Calculated properties

compound, symmetry, functional, result
Ca4Hf4O11, Pm, r2SCAN, mean Bader charge on calcium atoms 1.56 e; mean Bader charge on hafnium atoms 2.38 e; mean Bader charge on oxygen atoms -1.43 e
CdCs3Br5, I4/mcm, r²SCAN+rVV10, mean Bader charge on cesium atoms 0.84 e; mean Bader charge on cadmium atoms 0.99 e; mean Bader charge on bromine atoms -0.71 e
SnMnCs2Br6, Fm-3m, r²SCAN+U+rVV10, mean Bader charge on cesium atoms 0.87 e; mean Bader charge on manganese atoms 1.35 e; mean Bader charge on tin atoms 1.22 e; mean Bader charge on bromine atoms -0.72 e
LaSi3N5, P212121, r2SCAN, mean Bader charge on lanthanum atoms 2.07 e; mean Bader charge on silicon atoms 3.19 e; mean Bader charge on nitrogen atoms -2.33 e
Ca3Ir2Ge2, Pbcm, r2SCAN, mean Bader charge on calcium atoms 1.36 e; mean Bader charge on iridium atoms -1.48 e; mean Bader charge on germanium atoms -0.57 e
Fe2MgAsO4, C2/c, r²SCAN+U, mean Bader charge on magnesium atoms 1.76 e; mean Bader charge on iron atoms 1.40 e; mean Bader charge on arsenic atoms 1.08 e; mean Bader charge on oxygen atoms -1.41 e
InIrFeHf, F-43m, r2SCAN, mean Bader charge on hafnium atoms 1.60 e; mean Bader charge on iron atoms -0.12 e; mean Bader charge on iridium atoms -1.80 e; mean Bader charge on indium atoms 0.32 e
Ta2HfB4, Immm, r2SCAN, mean Bader charge on hafnium atoms 1.72 e; mean Bader charge on tantalum atoms 1.15 e; mean Bader charge on boron atoms -1.00 e
Cr2MnTl2Te6, C2/m, r²SCAN+rVV10, mean Bader charge on thallium atoms 0.47 e; mean Bader charge on manganese atoms 0.92 e; mean Bader charge on chromium atoms 1.01 e; mean Bader charge on tellurium atoms -0.65 e
Ga4LaCa, Immm, r2SCAN, mean Bader charge on calcium atoms 1.41 e; mean Bader charge on lanthanum atoms 1.49 e; mean Bader charge on gallium atoms -0.72 e
Sn2Ru2Sc, Pmmn, r2SCAN, mean Bader charge on scandium atoms 1.54 e; mean Bader charge on ruthenium atoms -1.04 e; mean Bader charge on tin atoms 0.27 e
Ru4Sc11, Fm-3m, r2SCAN, mean Bader charge on scandium atoms 1.27 e; mean Bader charge on ruthenium atoms -3.50 e
AlAg2Sc, P63/mmc, r2SCAN, mean Bader charge on scandium atoms 1.61 e; mean Bader charge on silver atoms -1.31 e; mean Bader charge on aluminum atoms 1.00 e
WNbCu6Te8, P-4m2, r²SCAN+rVV10, mean Bader charge on copper atoms 0.15 e; mean Bader charge on niobium atoms 1.28 e; mean Bader charge on tungsten atoms 0.79 e; mean Bader charge on tellurium atoms -0.37 e
Ti3CaO7, Pnma, r2SCAN, mean Bader charge on calcium atoms 1.65 e; mean Bader charge on titanium atoms 2.24 e; mean Bader charge on oxygen atoms -1.20 e
Ir2RhNi, Pmm2, r2SCAN, mean Bader charge on nickel atoms 0.27 e; mean Bader charge on rhodium atoms -0.02 e; mean Bader charge on iridium atoms -0.12 e